Computed values

formula	space group	system	theory	remark	result
ordered Hg0.25Cd0.75Te	P-4m2	-	r2SCAN	-	hole Fröhlich coupling constant 0.73; electron Fröhlich coupling constant 0.28
As3 Ge2 Mg2 P1	C2	-	r2SCAN	-	low-frequency dielectric constant 11.7
Ge4 Mn2 O12 Zr1	P4/nbm	-	r2SCAN+U	-	mean onsite force constant of the manganese atoms 144 N/m; mean onsite force constant of the zirconium atoms 331 N/m; mean onsite force constant of the germanium atoms 559 N/m; mean onsite force constant of the oxygen atoms 266 N/m
Ca2 Cr1 Nb1 O6	P2_1/c	O 1s core level	r2SCAN+U	-	VBM-referenced binding energy (BE) 528.68 eV
V2SiO4	Pnma	at 300 K	r2SCAN+U	-	upper cut-off frequency enclosing 50% of the integrated spectral thermal conductivity κ(ω) 85 1/cm; upper cut-off frequency enclosing 90% of the integrated spectral thermal conductivity κ(ω) 195 1/cm
half-Heusler TiPtGe	F-43m	at 300 K	r2SCAN	-	frequency below which phonons contribute 50% of κ_L in 100 nm grains 85 1/cm; frequency below which phonons contribute 90% of κ_L in 100 nm grains 143 1/cm
Ga1 Ni1 Ta1	F-43m	-	r2SCAN	-	wavenumber ν̃ of the most intense IR line 274 1/cm; absolute infrared intensity of the most intense band 1148 km/mol; sum of IR intensities 1246 km/mol; ω_LO,max 305 1/cm
CaFe3O(PO4)3	P21/m	at 600 K	r2SCAN+U	-	lattice component of thermal conductivity (κ_l) 1.7 W/(m·K); isotope-pure lattice thermal conductivity (LTC) 1.7 W/(m·K); lattice thermal conductivity at a grain size of 100 nm 1.5 W/(m·K); thermal diffusivity due to phonons 0.55 mm²/s; C_V per unit volume 3.01 MJ/(m³ K); heat-capacity-weighted anharmonic linewidth-to-frequency ratio in percent 6.0
Cu1 O8 P3	C2/m	p-type transport	HSE06 with spin–orbit coupling	The holes are so heavy that they may hop rather than move in bands, which the calculation assumes	thermoelectric power at 300 K and a carrier density of 1e+18 cm⁻³ 801 μV/K; thermoelectric power at 300 K and a carrier density of 1e+19 cm⁻³ 603 μV/K; thermoelectric power at 300 K and a carrier density of 1e+20 cm⁻³ 404 μV/K; thermoelectric power at 300 K and a carrier density of 1e+21 cm⁻³ 203 μV/K
Ni1 O6 Ru1 Sb1	P-31c	-	r2SCAN+U	-	nickel phonon band centre 182 1/cm; ruthenium phonon band centre 271 1/cm; antimony phonon band centre 222 1/cm; oxygen phonon band centre 476 1/cm
Ge1 O5 Y2	Pnma	free carriers (electrons)	r2SCAN with spin–orbit coupling	-	thermoelectric power at 900 K and a carrier density of 1e+18 cm⁻³ -546 μV/K; thermoelectric power at 900 K and a carrier density of 1e+19 cm⁻³ -349 μV/K; thermoelectric power at 900 K and a carrier density of 1e+20 cm⁻³ -167 μV/K
Mg3Hf2ZrN6	C2/m	at 600 K	r2SCAN	-	median phonon mean free path for heat conduction 30 nm; v_median of heat-carrying phonons 4.0 km/s; thermal-conductivity-weighted median phonon lifetime 6.8 ps
Co1 Mg1 Ni4 O8	P-1	-	r2SCAN+U and HSE06	-	electronic contribution to the dielectric constant 5.55; lattice contribution to the static dielectric constant 4.02; n 2.36; linear birefringence 0.669; sub-gap reflectivity R 0.163; α_e 20.1 Å³ per formula unit
BaCa2F8	C2/m	-	HSE06	-	electronic contribution to the dielectric constant 2.38; n 1.54; linear birefringence 0.223; sub-gap reflectivity R 0.046; α_e 12.2 Å³ per formula unit
O3 Y2	R-3c	at 300 K	r2SCAN	-	median phonon mean free path for heat conduction 91 nm; v_median of heat-carrying phonons 3.4 km/s; thermal-conductivity-weighted median phonon lifetime 22 ps
Au2 Mg1 O4 Pt1	P2/m	-	r2SCAN	without LO-TO splitting	highest Γ-point phonon frequency 649 1/cm
Cr1 Rh3	Pm-3m	-	r2SCAN	without LO-TO splitting	highest Γ-point phonon frequency 233 1/cm
Ag1 O2 Pt1	P2/m	at 300 K	r2SCAN	-	lattice thermal conductivity κ_L of an individual 100 nm crystallite along the a axis 2.9 W/(m·K); lattice contribution to the thermal conductivity along b within one grain of size 100 nm 15 W/(m·K); grain-interior phonon thermal conductivity parallel to c at 100 nm grain size 5.2 W/(m·K)
DyNiIn2	Cmcm	-	r2SCAN	-	superconducting transition temperature for μ* = 0.10 without 4f moments 0.00 K; superconducting transition temperature for μ* = 0.16 without 4f moments 0.00 K
Sn1 Te4 Y4	C2/m	at 600 K	r2SCAN+rVV10	-	percentage ratio of third-order to harmonic forces under classical thermal sampling 26; percent 4-phonon contribution to τ⁻¹ of heat-carrying phonons 11; 100 × κ_C/(κ_P + κ_C) 7
Al2 Cs2 O10 Si3	Fdd2	-	r2SCAN	-	second-order elastic constant C44 20.7 GPa; second-order elastic constant C55 18.2 GPa; second-order elastic constant C66 41.4 GPa
Ag2 Ga1 In1 Se4	I-4	free carriers (electrons)	r2SCAN with spin–orbit coupling	The undoped crystal's own electrons and holes change the coefficient by 10 μV/K or more up to 10¹⁸ per cm³ at 900 K, and the second set's often at heavier doping and lower temperature too. Those values hang on the gap, and on giving electrons and holes the same relaxation time. r2SCAN usually makes a gap too narrow. HSE06 gives these bands a gap of 1.15 eV	thermoelectric power at 900 K and a carrier density of 1e+18 cm⁻³ -296 μV/K; thermoelectric power at 900 K and a carrier density of 1e+19 cm⁻³ -166 μV/K
ErFeO3	Pnma	at 300 K	r2SCAN+U	-	κ_ph ∥ a 5.4 W/(m·K); κ_L along b 4.8 W/(m·K); lattice thermal conductivity κ_l in the c direction 5.5 W/(m·K)
F6 Ge1 Zn1	R-3	-	r2SCAN	-	Zn RMS displacement per axis at 298 K 0.090 angstrom; Ge RMS displacement per axis at 298 K 0.078 angstrom; F RMS displacement per axis at 298 K 0.109 angstrom
Ag4 P10 Sn1	R3m	at 600 K	r2SCAN	metallic, and in good metals electrons carry most of the heat; the lattice part leaves out scattering by electrons, so may be too high	κ_ph ∥ a 1.1 W/(m·K); κ_L along b 1.1 W/(m·K); lattice thermal conductivity κ_l in the c direction 1.4 W/(m·K)
Ba1 C1 Cu1 F2 O3	P6_3/m	-	r2SCAN and HSE06	-	low-frequency dielectric constant 10.2
Al1 Cd1 Sb1 Se1	R3m	at 600 K	r2SCAN+rVV10	-	median phonon mean free path for heat conduction 29 nm; v_median of heat-carrying phonons 2.0 km/s; thermal-conductivity-weighted median phonon lifetime 14 ps
Ba1 P2 Sr1 Zn1	Cmc2_1	-	r2SCAN+rVV10 and r2SCAN	-	second-order elastic constant C44 25.8 GPa; second-order elastic constant C55 38.8 GPa; second-order elastic constant C66 40.9 GPa
CaAuScSe3	P21/m	-	r2SCAN with spin–orbit coupling	The undoped crystal's own electrons and holes change the coefficient by 10 μV/K or more up to 10¹⁹ per cm³ at 300 K, up to 10²⁰ at 600 K and up to 10²⁰ at 900 K, and the second set's often at heavier doping and lower temperature too. Those values hang on the gap, and on giving electrons and holes the same relaxation time. r2SCAN usually makes a gap too narrow. HSE06 gives these bands a gap of 0.18 eV	intrinsic thermopower at 300 K 30 μV/K; intrinsic thermopower at 600 K 16 μV/K; intrinsic thermopower at 900 K 4 μV/K
Ba2 O6 V1 Zr1	I4/mmm	-	r2SCAN+U	without LO-TO splitting	highest Γ-point phonon frequency 775 1/cm
Ca1 O9 V4	P4/n	-	r2SCAN+U	-	pressure dependence ∂ν_i/∂P of the highest-frequency vibration -2.1 cm-1/GPa; mode Grüneisen parameter of the highest-frequency phonon -0.10; minimum of −∂ln ω_i/∂ln V over modes with ω_i ≥ 50 cm-1 -0.1; K_0 50 GPa
Hg1 Mg2 S4 Zn1	I-42m	-	r2SCAN	-	hull distance 29 meV per atom; E_coh 3.26 eV per atom; theoretical density 4.07 g cm⁻³; E_form (SOC) -1.119 eV per atom